With r2SCAN+rVV10, we obtain for the band of the Si-O stretch of OH bonded to Si (mixed with the motion of the slab's own bonds; 4 modes per cell) at the reacting site before the step O-H* + Hf(NEtMe)4 → O-Hf(NEtMe)3* + HNEtMe on amorphous SiO2 surface carrying 4.1 × 10¹⁴ OH/cm² (computational cell 1.5 nm² in area) (remark: such values missed their lab check in r2SCAN+rVV10; one small patch, and a learned potential made the glass) a harmonic wavenumber of the band's lowest mode of 917 cm-1, a harmonic wavenumber of the band's highest mode of 998 cm-1, a harmonic wavenumber (as seen by a field normal to the surface) of 992 cm-1 and a harmonic wavenumber (as seen by a field parallel to the surface) of 952 cm-1.

Calculations on the band of the bend of SiH bonded to three Si (4 modes per cell) at the reacting site before the step BH3(g) → BH2* + H* (at two bonded surface atoms (bare Si and bare Si)) on Si(110) surface with all other sites capped by H (computational cell 1.3 nm² in area) with r2SCAN+rVV10 yield a harmonic wavenumber of the band's lowest mode of 616 cm-1 and a harmonic wavenumber of the band's highest mode of 641 cm-1.